{"formula": "rutile SnO2", "case": "In_Sn, charge 0, spin 1/2, about Cs symmetry, nucleus: Sn with 6 O at 2.06 to 2.08 Å, 3.69 Å from the atom with the most spin", "xc": "r²SCAN on HSE06 geometries", "remark": "the isotropic part lacks core polarization", "¹¹⁹Sn isotropic hyperfine parameter [MHz]": 22.9, "anisotropic part (A∥ − a)/2 of the ¹¹⁹Sn hyperfine interaction [MHz]": -0.38}